- GeS2 in the amorphous state, one He atom, at one cell's bottleneck, centred 2.49 Å from the nearest atom of the undisturbed glass, closest contact He to S 2.69 Å: r2SCAN+rVV10 (remark: a learned potential made the glass) jump length across the barrier 4.2 Å, largest shift in position of a glass atom from before to after the hop 0.3 Å, single-hop migration barrier from the shallower site (coarser settings) 0.09 eV, single-hop migration barrier from the deeper site (coarser settings) 0.24 eV
- SiO2 in the amorphous state, one Xe atom, at one cell's bottleneck, in a ring of 9 Si and 9 O atoms, centred 2.59 Å from the nearest atom of the undisturbed glass, closest contact Xe to O 2.93 Å: r2SCAN+rVV10 (remark: a learned potential made the glass) jump length across the barrier 8.8 Å, largest shift in position of a glass atom from before to after the hop 0.4 Å, single-hop migration barrier from the shallower site (coarser settings) 0.78 eV, single-hop migration barrier from the deeper site (coarser settings) 1.09 eV
- OSG network (SiCOH) of composition Si32C16O48H32 whose bridging units are 25% CH2, one triplet O2 molecule, at one cell's bottleneck, in a ring of 7 Si and 7 O atoms, centred 2.43 Å from the nearest atom of the undisturbed glass, closest contact O to O 2.67 Å: r2SCAN+rVV10 (remark: the glass is a bond-switching model; the search can miss sites where the gas takes an electron or reacts) jump length across the barrier 5.1 Å, largest shift in position of a glass atom from before to after the hop 0.3 Å, single-hop migration barrier from the shallower site (coarser settings) 0.40 eV, single-hop migration barrier from the deeper site (coarser settings) 0.45 eV
- hydrogenated a-C containing 36 atom % H (C96H54 supercell), one N2 molecule, at one cell's bottleneck, in a ring of 21 C atoms, centred 1.34 Å from the nearest atom of the undisturbed glass, closest contact N to H 2.03 Å: r2SCAN+rVV10 (remark: the glass is a bond-switching model; for the intact gas, which may also react with the glass) jump length across the barrier 5.6 Å, largest shift in position of a glass atom from before to after the hop 0.5 Å, single-hop migration barrier from the shallower site (coarser settings) 1.07 eV, single-hop migration barrier from the deeper site (coarser settings) 1.75 eV
- non-crystalline silicon oxycarbide containing 9 atom % C but no H (simulation cell Si42C10O64), one H2 molecule, at one cell's bottleneck, in a ring of 9 Si and 9 O atoms, centred 2.41 Å from the nearest atom of the undisturbed glass, closest contact H to O 2.11 Å: r2SCAN+rVV10 (remark: the glass is a bond-switching model) jump length across the barrier 5.4 Å, largest shift in position of a glass atom from before to after the hop 0.0 Å, single-hop migration barrier from the shallower site (coarser settings) 0.21 eV, single-hop migration barrier from the deeper site (coarser settings) 0.24 eV
- Si36F8O68 model of FSG (SiOF) containing 7 atom % F, one He atom, at one cell's bottleneck, in a ring of 8 Si and 8 O atoms, centred 2.41 Å from the nearest atom of the undisturbed glass, closest contact He to O 2.52 Å: r2SCAN+rVV10 (remark: the glass is a bond-switching model) jump length across the barrier 3.6 Å, largest shift in position of a glass atom from before to after the hop 0.0 Å, single-hop migration barrier from the shallower site (coarser settings) 0.07 eV, single-hop migration barrier from the deeper site (coarser settings) 0.10 eV
- low-k organosilicate glass (SiCOH) with a 1:1 CH3:Si ratio (Si22C22O33H66 supercell), one Ar atom, at one cell's bottleneck, centred 1.78 Å from the nearest atom of the undisturbed glass, closest contact Ar to H 2.56 Å: r2SCAN+rVV10 (remark: the glass is a bond-switching model) jump length across the barrier 1.0 Å, largest shift in position of a glass atom from before to after the hop 2.9 Å, single-hop migration barrier from the shallower site (coarser settings) 0.00 eV, single-hop migration barrier from the deeper site (coarser settings) 0.40 eV
- hydrogenated amorphous silicon carbonitride (SiCN:H) with 21% H (modelled as Si46N32C26H28), one H2O molecule, at one cell's bottleneck, in a ring of 9 Si, 4 C and 5 N atoms, centred 1.42 Å from the nearest atom of the undisturbed glass, closest contact H to H 1.71 Å: r2SCAN+rVV10 (remark: the glass is a bond-switching model; for the intact gas, which may also react with the glass) jump length across the barrier 6.1 Å, largest shift in position of a glass atom from before to after the hop 0.5 Å, single-hop migration barrier from the shallower site (coarser settings) 1.43 eV, single-hop migration barrier from the deeper site (coarser settings) 2.02 eV
- amorphous hydrogenated silicon nitride (SiN:H) with 20 atomic percent hydrogen (simulation cell Si44N62H26), one Kr atom, at one cell's bottleneck, in a ring of 6 Si and 6 N atoms, centred 0.92 Å from the nearest atom of the undisturbed glass, closest contact Kr to H 2.26 Å: r2SCAN+rVV10 (remark: the glass is a bond-switching model) jump length across the barrier 5.6 Å, largest shift in position of a glass atom from before to after the hop 1.4 Å, single-hop migration barrier from the shallower site (coarser settings) 2.19 eV, single-hop migration barrier from the deeper site (coarser settings) 4.23 eV
- amorphous HfSiO4, one N2 molecule, at one cell's bottleneck, in a ring of 1 Hf, 5 Si and 6 O atoms, centred 1.87 Å from the nearest atom of the undisturbed glass, closest contact N to O 2.42 Å: r2SCAN+rVV10 (remark: a learned potential made the glass) jump length across the barrier 3.8 Å, largest shift in position of a glass atom from before to after the hop 0.5 Å, single-hop migration barrier from the shallower site (coarser settings) 0.95 eV, single-hop migration barrier from the deeper site (coarser settings) 1.71 eV
- Si32P4O74 supercell representing PSG with Si/P = 8, one Ne atom, at one cell's bottleneck, in a ring of 9 Si, 1 P and 10 O atoms, centred 2.15 Å from the nearest atom of the undisturbed glass, closest contact Ne to O 2.46 Å: r2SCAN+rVV10 (remark: the glass is a bond-switching model) jump length across the barrier 4.0 Å, largest shift in position of a glass atom from before to after the hop 0.1 Å, single-hop migration barrier from the shallower site (coarser settings) 0.25 eV, single-hop migration barrier from the deeper site (coarser settings) 0.43 eV
- amorphous porous organosilicate (SiCOH) with a 2:3 molar ratio of methyl groups to silicon (Si27C18O45H54 structural model), one Xe atom, at one cell's bottleneck, centred 2.98 Å from the nearest atom of the undisturbed glass, closest contact Xe to H 3.35 Å: r2SCAN+rVV10 (remark: the glass is a bond-switching model) jump length across the barrier 4.6 Å, largest shift in position of a glass atom from before to after the hop 0.2 Å, single-hop migration barrier from the shallower site (coarser settings) 0.07 eV, single-hop migration barrier from the deeper site (coarser settings) 0.08 eV
- Si30C10O55H30 supercell representing OSG (SiCOH) with 1 terminal methyl per 3 Si, one Kr atom, at one cell's bottleneck, centred 1.23 Å from the nearest atom of the undisturbed glass, closest contact Kr to H 2.73 Å: r2SCAN+rVV10 (remark: the glass is a bond-switching model) jump length across the barrier 6.9 Å, largest shift in position of a glass atom from before to after the hop 2.5 Å, single-hop migration barrier from the shallower site (coarser settings) 0.16 eV, single-hop migration barrier from the deeper site (coarser settings) 1.04 eV
- borophosphosilicate glass with three B and two P to 14 Si (modelled as Si28B6P4O75), one He atom, at one cell's bottleneck, in a ring of 5 Si, 1 B, 1 P and 7 O atoms, centred 2.23 Å from the nearest atom of the undisturbed glass, closest contact He to B 2.41 Å: r2SCAN+rVV10 (remark: the glass is a bond-switching model) jump length across the barrier 6.3 Å, largest shift in position of a glass atom from before to after the hop 0.1 Å, single-hop migration barrier from the shallower site (coarser settings) 0.18 eV, single-hop migration barrier from the deeper site (coarser settings) 0.18 eV
- amorphous Si36O75H6 cell representing SiO2 with one OH per six silicon atoms, one HF molecule, at one cell's bottleneck, in a ring of 13 Si and 13 O atoms, centred 2.08 Å from the nearest atom of the undisturbed glass, closest contact H to O 1.59 Å: r2SCAN+rVV10 (remark: the glass is a bond-switching model) jump length across the barrier 3.8 Å, largest shift in position of a glass atom from before to after the hop 1.0 Å, single-hop migration barrier from the shallower site (coarser settings) 0.29 eV, single-hop migration barrier from the deeper site (coarser settings) 0.55 eV
- amorphous SiOCN containing 11 atomic percent hydrogen (modeled as Si40O40N18C10H14), one Ne atom, at one cell's bottleneck, in a ring of 9 Si, 1 C, 3 N and 5 O atoms, centred 2.07 Å from the nearest atom of the undisturbed glass, closest contact Ne to H 2.28 Å: r2SCAN+rVV10 (remark: the glass is a bond-switching model) jump length across the barrier 8.4 Å, largest shift in position of a glass atom from before to after the hop 0.1 Å, single-hop migration barrier from the shallower site (coarser settings) 0.48 eV, single-hop migration barrier from the deeper site (coarser settings) 0.48 eV